Simulation summary

When the point defect Sr_In in bixbyite In2O3 (at (0, 0, 0), Wyckoff 8a) is calculated with r²SCAN with HSE06 band edges, the transition level above valence band (0/-1) is 0.92 eV and the transition level below conduction band (0/-1) is 1.68 eV.

We ran r²SCAN with HSE06 band edges on the point defect N_Sb in half-Heusler HfCoSb (growth conditions giving the lowest defect formation energy) (remark: further charges may be stable) and found that its formation energy with Fermi level at valence band top (charge +4) is 6.21 eV, its formation energy with Fermi level at valence band top (charge +2) is 5.97 eV, its formation energy with Fermi level at valence band top (charge +1) is 6.29 eV, its formation energy with Fermi level at valence band top (charge 0) is 6.65 eV, its formation energy with Fermi level at valence band top (charge -1) is 6.88 eV and its formation energy with Fermi level at valence band top (charge -2) is 7.73 eV.

When the (110) surface of B20 RhSn (terminated by Sn over RhSn) is calculated with r2SCAN meta-GGA, the outer atoms move out from slab middle (Sn) is -0.05 Å.

We ran r²SCAN with HSE06 band edges on the point defect V_Mg in Mg2B2O5 (P-1) (Wyckoff site 2i, x = 0.27, y = 0.63, z = 0.9) (remark: further charges may be stable) and found that its transition level above valence band (-1/-2) is 2.65 eV and its transition level below conduction band (-1/-2) is 4.52 eV.

When the (Cl_Te + V_Te) complex in zinc-blende CdTe (F-43m) is calculated with HSE06 hybrid DFT (remark: the host may rearrange around Cl_Te–v_Te(-1); shallow levels aren't counted), the lowest stable charge is -1 e.

When the (0001) surface of Mo6Fe7 (R-3m) (terminated by 2 Mo over Mo) is calculated with r2SCAN meta-GGA, the work function is 4.41 eV.

When the point defect V_Y in tetragonal YOF (P4/nmm) is calculated with r²SCAN with HSE06 band edges, the zero phonon line (electron capture at charge -2) is 4.34 eV, the relaxation energy (electron capture at charge -2) is 1.41 eV, the mean phonon energy (electron capture at charge -2) is 49 meV, the lower bound on the Huang Rhys factor (electron capture at charge -2) is 28.9, the classical barrier to nonradiative capture (electron capture at charge -2) is 1.53 eV and the emission peak if radiative (electron capture at charge -2) is 2.94 eV.

When the (101) surface of SrAu2Ge2 (I4/mmm) (terminated by half a layer of Sr over Au) is calculated with r2SCAN meta-GGA, the surface energy is 0.75 J/m².